DFT results

At the r2SCAN level, W2MoSi6 (C222) (-1.2% biaxial strain in the (100) plane) shows a min. optical phonon freq. at Γ (imag. as negative) of 165.1 cm-1. At the MACE-MPA-0 (machine-learned potential) level, Zr<sub>3</sub>Ag (Pm-3m) shows a min. optical phonon freq. at Γ (imag. as negative) of 99.66 cm-1.